r2SCAN+D3(BJ) predicts that a two-dimensional structure of monoclinic BiInSb₂Te₆ in Pm, no. 6 (1L nanosheet) has an energy of formation of -0.16 eV per atom.
TM predicts that CoRhPtAl4 in C2/m (remark: doubtful: it includes the strain energy of another functional's geometry) has an energy of formation of -0.72 eV per atom.
HSE06 gives FeIr8 in I4/mmm (remark: doubtful: it includes the strain energy of another functional's geometry) an energy of formation of -0.04 eV per atom.
GGA-PBEsol predicts that triclinic Mg₃Mn₂SnBr₁₈ in P-1, no. 2 (remark: doubtful: it relaxed to a cell whose proportions differ from the given one's by over 8%) has an energy of formation of -1.00 eV per atom.
vdW-DF3-opt1 predicts that SrTe3 in P-421m (remark: doubtful: it includes the strain energy of another functional's geometry) has an energy of formation of -0.86 eV per atom.
r2SCAN+rVV10 gives a sheet of Na2H6PtO6 in P-3 (1 layer) (remark: doubtful: it includes the strain energy of another functional's geometry) an energy of formation of -1.17 eV per atom.
GGA-PBEsol predicts that PbSn4Se5 in C2/m has an energy of formation of -0.47 eV per atom.
PET-OMat-S (machine-learned potential) predicts that monoclinic La₂Pt₈Cu₂Al₃Ga in Pm, no. 6 has an energy of formation of -0.85 eV per atom.
vdW-DF2 gives a sheet of LaHBr2 in P63/mmc (1 layer) an energy of formation of -1.88 eV per atom.
rev-vdW-DF2 gives monoclinic CuAg₃Au₄O₈ in Pm, no. 6 an energy of formation of -0.18 eV per atom.
r²SCAN gives monoclinic Ca₂Sc₃InO₈ in Cm, no. 8 an energy of formation of -3.32 eV per atom.
LDA predicts that TiNiSnS3 in P21/m (remark: doubtful: it includes the strain energy of another functional's geometry) has an energy of formation of -0.94 eV per atom.
HSE06 gives La4YSn3 in I4/mcm (remark: doubtful: it includes the strain energy of another functional's geometry) an energy of formation of -0.86 eV per atom.
LDA gives monoclinic Y₂Cu₃Al₂ in C2/m, no. 12 an energy of formation of -0.34 eV per atom.
r²SCAN gives orthorhombic TiV₂WN₂ in Imm2, no. 44 an energy of formation of -0.89 eV per atom.
GGA-PBEsol gives monoclinic Ca₄Bi₄O₈IBr₃ in Cm, no. 8 an energy of formation of -2.02 eV per atom.
optB88-vdW gives tetragonal Cr₂Co in I4/mmm, no. 139 (remark: doubtful: it includes the strain energy of another functional's geometry) an energy of formation of 0.08 eV per atom.
PET-OMat-S (machine-learned potential) predicts that hexagonal CrMo₂CN₂ in P-6m2, no. 187 has an energy of formation of -0.42 eV per atom.
PET-OMAD-S (machine-learned potential) gives Cu2Ta3NbSb6 in Fmm2 an energy of formation of -0.15 eV per atom.
SevenNet-l3i5 (machine-learned potential) gives Np4SO3 in Pm-3m an energy of formation of -1.51 eV per atom.
r²SCAN predicts that tetragonal Zr₃In₄ in P4/mbm, no. 127 has an energy of formation of -0.24 eV per atom.
r2SCAN+D3(BJ)-ATM+SOC predicts that tetragonal TaCu₅ in P4/mmm, no. 123 (remark: doubtful: it includes the strain energy of another functional's geometry) has an energy of formation of 0.07 eV per atom.
BEEF-vdW gives Ti4Ag3 in I4/mmm (remark: doubtful: it includes the strain energy of another functional's geometry) an energy of formation of -0.03 eV per atom.
RPA@r2SCAN gives MgAl2O4 spinel in Fd-3m an energy of formation of -3.36 eV per atom. Experiment gives it a formation enthalpy of -552.6 kcal/mol (spinel, 298.15 K, equilibrium).
MS2 gives monoclinic Mg₂Ge₃O₈ in C2/m, no. 12 (remark: doubtful: it includes the strain energy of another functional's geometry) an energy of formation of -2.08 eV per atom.
LDA predicts that orthorhombic Rb₂AgBr₃Cl in Amm2, no. 38 has an energy of formation of -1.44 eV per atom.
GGA-PBEsol gives monoclinic CaBi₂O₄ in C2/m, no. 12 an energy of formation of -1.77 eV per atom.
SevenNet-l3i5 (machine-learned potential) gives Ba4SiGe in R-3m an energy of formation of -0.39 eV per atom.
optB88-vdW predicts that CaCu3 in R-3m has an energy of formation of -0.12 eV per atom.
PET-OMAD-S (machine-learned potential) predicts that a sheet of TaPdTe2 in P21/c (1 layer) (remark: doubtful: it includes the strain energy of another functional's geometry) has an energy of formation of -0.35 eV per atom.
SevenNet-l3i5 (machine-learned potential) gives NbIr5Ga4 in P4/mmm an energy of formation of -0.44 eV per atom.
GGA-PBEsol predicts that monoclinic Sc₃Pd₂Al₂Ga₂ in Pm, no. 6 has an energy of formation of -0.82 eV per atom.